Simulation summary

Crystal & Symmetry & Case & Functional & Result \\
\hline
GaNi$_8$Pt$_2$(110) surface & C2/m & film 6.9 angstroms in thickness & DFT-PBEsol & near-Fermi-level density of states (DOS, window half-width ≈ 0.2 eV) 1.496 states/eV per atom; electron spin polarization in an energy window around E$_F$ -59.77 %; maximum spin magnetic moment on a single atom 0.602 μ_B \\
BaSn$_2$Te$_3$(110) surface & Pmc2$_1$ & film 8.2 angstroms in thickness & DFT-HSE06 & γ$_{surf}$ 0.26 J m-2 \\